First-principles data

[HSE06 on r²SCAN geometries] a-InGaZnO₄ model prepared by cooling at 270 K/ps, H atom (neighbours In at 1.73 Å (which has 5 O); nearest O at 2.43 and 2.68 Å) at an O vacancy holding two H (charge 0; as two H on metals; the missing O was bonded to 1 In, 1 Ga and 2 Zn; nearest metals Ga at 1.9 Å, Zn at 2.1 Å, Zn at 3.1 Å, In at 3.3 Å and In at 3.4 Å) (remark: such values missed their lab check, which had only other elements; a learned potential made the glass; includes a lasting rearrangement of the glass): quadrupole coupling C_Q of ²H = 0.062 MHz, field-gradient asymmetry η = 0.06
[harmonic transition-state theory on RPBE//rev-vdW-DF2] the reaction Ta(HF)(NH)F4* → Ta(NH)F4* + HF* on N-terminated ε-TaN(10-11) (remark: a bond is so stretched that an adsorbate may be little more than its pieces; freeing the products takes more than this barrier; no saddle was found on the path; a reactant or product has no intact minimum): log10 of the forward rate constant in s⁻¹ (200 °C) = 13.0, log10 of the forward rate constant in s⁻¹ (300 °C) = 13.1, log10 of the forward rate constant in s⁻¹ (400 °C) = 13.1
[GGA-PBEsol] a 3-atom Co cluster on bare GaN(10-10), unreacted with the surface (remark: the same calculation in r2SCAN+rVV10 missed its lab check; a much lower form may have been missed): energy of the heaped or upright form less the flat-lying form = 2.32 eV
[ωB97M(2)//PBE0-D3(BJ)] gas-phase reaction [ScEt3]2 → 2 ScEt3 (remark: not checked against measurements): dissociation enthalpy at 298 K = 202.4 kJ/mol
[DD-PBE0] F on O's site in amorphous In-Ga oxide (In:Ga = 3:1), at an O site originally bonded to Ga at 1.93 Å, In at 2.14 Å, In at 2.16 Å, In at 2.27 Å, Fermi level at the conduction band minimum, against ½F2 and ½O2 (remark: a learned potential made the glass; not checked against measurements; one site in one model): formation energy (charge +1) = -0.51 eV, formation energy (charge -1) = 1.26 eV
[rev-vdW-DF2//r²SCAN+rVV10] SiH2Cl2 adsorbed on bare anatase TiO2(101), coverage 0.86 per nm², intact (remark: not checked against measurements; at best metastable, as a reacted form is lower in r2SCAN+rVV10): adsorption energy (negative if bound) = -0.59 eV
[RPBE] phosphorus solute at the Σ11[11̄0](113) symmetrical tilt grain boundary in face-centered cubic iridium, areal solute density 1/0.86 nm⁻² (remark: only its sign in r2SCAN was checked against measurements): Rice-Wang change in the work of separation per solute atom (negative if embrittling) (solute at its most stable site on either fracture surface) = -2.78 eV
[rev-vdW-DF2] clean Si(111)-2×2 with adatoms, band of the Si-H stretch of SiH bonded to four Si (one mode per cell) at the reacting site after the step SiH3CH3(g) → SiH2CH3* + H* (at an adatom and the nearest rest atom (bare Si and bare Si)), A_cell = 1.5 nm² (remark: not checked against measurements; the product may have lower forms): infrared intensity (per cell, field normal to the surface) = 53 km/mol
[ωB97M-V//ωB97X-D3(BJ)] SiF₂Br₂⁻(g) → SiFBr₂⁻(g) + F(g) (remark: not checked against measurements): dissociation energy at 0 K = 4.43 eV
[LDA] polar orthorhombic (Pca21) Hf₀.₅Zr₀.₅O₂ with Al on 6.25% of the cation sites and compensating vacancies on 1.56% of the O sites, Hf₁₅Zr₁₅Al₂O₆₃ SQS supercell, one configuration, matched to the polar phase's (001) plane at +3% biaxial strain, own lowest-energy orientation (remark: not checked against measurements): shortest edge of the pseudocubic cell = 4.880 Å, middle edge of the pseudocubic cell = 5.127 Å, longest edge of the pseudocubic cell = 5.334 Å
[LAK on r²SCAN geometries] amorphous In-Ga mixed oxide with a molar In-to-Ga ratio of 1:1, O atom (bonded to 1 In and 2 Ga at 1.84 to 2.17 Å), melt-quench model no. 3, without defects (remark: such values missed their lab check; a learned potential made the glass): quadrupole coupling C_Q of ¹⁷O = 4.07 MHz
[HSE06 on r²SCAN+rVV10 geometries] polar orthorhombic (Pca21) ZrO₂ with Fe on 6.25% of the cation sites and compensating vacancies on 1.56% of the O sites, zero stress, single Zr₃₀Fe₂O₆₃ SQS, homogeneous polarization switching via Pbcm, O ions crossing the cation planes (remark: not checked against measurements): switching barrier = 148.6 meV per formula unit